DFT results

free-standing (100) slab of polar orthorhombic (Pca21) Hf0.5Zr0.5O2 with 6 cation layers, polar axis c, Hf and Zr in alternate planes, 1×2 cell, bare, doped with 1 Y for Hf and 1 interstitial H per 51 Å² cell, dopants in the second cation layer at the face with the lower vacuum level before doping; r2SCAN on r2SCAN+rVV10 geometries (remark: not checked against measurements; includes a move of the H to the surface); Y solution energy with bixbyite Y2O3 and H2O as sources and monoclinic HfO2 as sink: -0.831 eV per Y; doping-induced change in the vacuum-level step (face with the higher undoped vacuum level minus face with the lower): 1.49 eV
free-standing fluorite-type CeO2 (Fm-3m) nanosheet with (111) faces and 6 cation layers, 1×2, no adsorbates, 2 Y_Ce + 1 V_O / 102 Å², dopants in the outermost cation layer; LDA on r2SCAN+rVV10 geometries (remark: not checked against measurements); solution energy (taking up bixbyite Y2O3 and giving off fluorite CeO2): 0.245 eV per Y; change in vacuum-level discontinuity on dopant incorporation (surface near the dopants minus remote surface): -0.30 eV
free-standing (111) slab of polar orthorhombic (Pca21) HfO2 with 6 cation layers, polar c axis, 1×2 cell, 2 OH⁻ on the P+ face and 2 H⁺ on the P− face, 2 Y_Hf + 1 V_O per 90 Å² cell, Y in the outermost cation layer of the P− face; LDA on r2SCAN+rVV10 geometries (remark: not checked against measurements); energy to dissolve bixbyite Y2O3 in the host and precipitate monoclinic HfO2: -0.682 eV per Y
unsupported ultrathin film of rutile-phase TiO2 (P42/mnm) consisting of 6 cation planes parallel to (110), Y-doped on Ti sites in a 2×1 cell, 2 Y and 1 O vacancy per 38 Å² cell, bare, dopants in the middle layers; r2SCAN+rVV10 (remark: not checked against measurements); solution energy (taking up bixbyite Y2O3 and giving off rutile TiO2): 0.898 eV per Y; magnitude of the doping-induced change in the vacuum-level step: 0.65 eV